Simulation summary

## Cu_3/α-cristobalite SiO2(101), F coverage 4.9 per nm², lowest-lying isomer found, unreacted with the support
PBEsol results
remark: the same calculation in r2SCAN+rVV10 missed its lab check; a cluster changed between flat and heaped in this method; the flat form isn't level
binding energy per atom against isolated adatoms (positive if bound): 1.47 eV
energy to detach one atom as an isolated adatom: 1.72 eV
energy per atom relative to the bulk metal: 2.53 eV
binding energy per atom against free atoms (positive if bound): 1.55 eV

## a 2-atom Ta cluster on monolayer WS2, lowest form found, unreacted with the surface
PBEsol results
remark: the same calculation in r2SCAN+rVV10 missed its lab check; a much lower form may have been missed; rests on an intact structure that is metastable against reacting with the surface
binding energy per atom against isolated adatoms (positive if bound): 1.42 eV
energy to detach one atom as an isolated adatom: 2.83 eV
energy per atom relative to the bulk metal: 4.73 eV
binding energy per atom against free atoms (positive if bound): 4.20 eV

## a 6-atom Au cluster on monolayer 1T-HfS2, lowest form found, unreacted with the surface
r2SCAN+rVV10 results
remark: this method missed its lab check; rests on an intact structure that is metastable against reacting with the surface
binding energy per atom against isolated adatoms (positive if bound): 1.27 eV
energy to detach one atom as an isolated adatom: 1.55 eV

## a 6-atom Pt cluster on bare α-Al2O3(0001), lowest form found, unreacted with the surface
rev-vdW-DF2 results
remark: the same calculation in r2SCAN+rVV10 missed its lab check
binding energy per atom against isolated adatoms (positive if bound): 1.84 eV
energy to detach one atom as an isolated adatom: 2.60 eV
energy per atom relative to the bulk metal: 1.63 eV
energy to split into adsorbed clusters of 4 and 2 atoms: 2.68 eV
energy to split into adsorbed clusters of 3 and 3 atoms: 2.99 eV

## a 2-atom Pt cluster on Si(100)-(2×1), with one H on each dimer atom, lowest form found, including any reaction with the surface
rev-vdW-DF2 results
remark: the same calculation in r2SCAN+rVV10 missed its lab check; it reacts with the surface, and a lower structure may well be missing
binding energy per atom against isolated adatoms (positive if bound): 0.29 eV
energy per atom relative to the bulk metal: 0.63 eV

## adsorbed Ag cluster of size n = 6 on Cu(100), lowest-lying isomer found, unreacted with the support
r2SCAN+rVV10 results
remark: this method missed its lab check; a larger cell may hold a lower, longer shape
binding energy per atom against isolated adatoms (positive if bound): 0.23 eV
energy to detach one atom as an isolated adatom: 0.33 eV
energy per atom relative to the bulk metal: 0.11 eV
binding energy per atom against free atoms (positive if bound): 3.07 eV
energy to split into adsorbed clusters of 4 and 2 atoms: 0.34 eV
energy to split into adsorbed clusters of 3 and 3 atoms: 0.37 eV

## Ni6 cluster on defective freestanding 1L-MoS2, with 1 of every 16 top-face S atoms missing, lowest-lying isomer found, unreacted with the support
rev-vdW-DF2 results
remark: the same calculation in r2SCAN+rVV10 missed its lab check; each separated part has a vacancy of its own
binding energy per atom against isolated adatoms (positive if bound): -0.59 eV
energy to split into adsorbed clusters of 4 and 2 atoms: -0.14 eV
energy to split into adsorbed clusters of 3 and 3 atoms: -1.05 eV

## 3-atom Ag cluster on the bare TiC(100) surface, lowest-lying isomer found, unreacted with the support
PBEsol results
remark: the same calculation in r2SCAN+rVV10 missed its lab check
binding energy per atom against isolated adatoms (positive if bound): 0.49 eV
energy to detach one atom as an isolated adatom: 1.00 eV
energy per atom relative to the bulk metal: 0.78 eV
binding energy per atom against free atoms (positive if bound): 2.31 eV

## 5-atom Al cluster on the bare TiN(100) surface, lowest-lying isomer found, unreacted with the support
PBEsol results
remark: the same calculation in r2SCAN+rVV10 missed its lab check; a larger cell may hold a lower, longer shape
binding energy per atom against isolated adatoms (positive if bound): 0.63 eV
energy to detach one atom as an isolated adatom: 0.55 eV
energy per atom relative to the bulk metal: 0.37 eV
binding energy per atom against free atoms (positive if bound): 3.44 eV
energy to split into adsorbed clusters of 3 and 2 atoms: 0.86 eV

## 5-atom Au nanocluster on ML h-BN, lowest-lying isomer found, unreacted with the support
PBEsol results
remark: the same calculation in r2SCAN+rVV10 missed its lab check
binding energy per atom against isolated adatoms (positive if bound): 1.65 eV
energy to detach one atom as an isolated adatom: 1.64 eV
energy per atom relative to the bulk metal: 1.67 eV
binding energy per atom against free atoms (positive if bound): 2.06 eV
energy to split into adsorbed clusters of 3 and 2 atoms: 1.43 eV

## a 2-atom Cu cluster on 4H-SiC(0001), with one H on each top Si atom, lowest form found, unreacted with the surface
r2SCAN+rVV10 results
remark: this method missed its lab check; rests on an intact structure that is metastable against reacting with the surface
binding energy per atom against isolated adatoms (positive if bound): 0.90 eV
energy to detach one atom as an isolated adatom: 1.81 eV
energy per atom relative to the bulk metal: 2.49 eV
binding energy per atom against free atoms (positive if bound): 1.65 eV

## a 6-atom Cu cluster on bare wurtzite ZnO(10-10), lowest form found, unreacted with the surface
HSE06+D3(BJ)//r2SCAN+rVV10 results
remark: the same calculation in r2SCAN+rVV10 missed its lab check
binding energy per atom against isolated adatoms (positive if bound): 0.88 eV
binding energy per atom against free atoms (positive if bound): 2.55 eV
energy to split into adsorbed clusters of 4 and 2 atoms: 0.98 eV

## 5-atom Ni cluster on the bare AlN(10-10) surface, lowest-lying isomer found, unreacted with the support
rev-vdW-DF2 results
remark: the same calculation in r2SCAN+rVV10 missed its lab check
binding energy per atom against isolated adatoms (positive if bound): 0.95 eV
energy to detach one atom as an isolated adatom: 1.36 eV
energy per atom relative to the bulk metal: 1.07 eV
energy to split into adsorbed clusters of 3 and 2 atoms: 1.04 eV

## Mg_4 on single-layer WSe2, lowest-lying isomer found, unreacted with the support
rev-vdW-DF2 results
remark: the same calculation in r2SCAN+rVV10 missed its lab check
binding energy per atom against isolated adatoms (positive if bound): 0.24 eV
energy per atom relative to the bulk metal: 0.87 eV
binding energy per atom against free atoms (positive if bound): 0.51 eV
energy to split into adsorbed clusters of 2 and 2 atoms: 0.54 eV

## 2-atom Mo cluster on hydroxylated monoclinic HfO2(-111), with 2.3 terminal OH and 2.3 bridging OH per nm², lowest-lying isomer found, unreacted with the support
PBEsol results
remark: the same calculation in r2SCAN+rVV10 missed its lab check; a cluster changed between flat and heaped in this method
binding energy per atom against isolated adatoms (positive if bound): 1.50 eV
energy to detach one atom as an isolated adatom: 2.99 eV
energy per atom relative to the bulk metal: 3.63 eV
binding energy per atom against free atoms (positive if bound): 3.49 eV

## 2-atom Ag cluster on the bare MgO(100) surface, lowest-lying isomer found, unreacted with the support
r2SCAN+rVV10 results
remark: this method missed its lab check
binding energy per atom against isolated adatoms (positive if bound): 0.70 eV
energy to detach one atom as an isolated adatom: 1.41 eV
energy per atom relative to the bulk metal: 1.71 eV
binding energy per atom against free atoms (positive if bound): 1.46 eV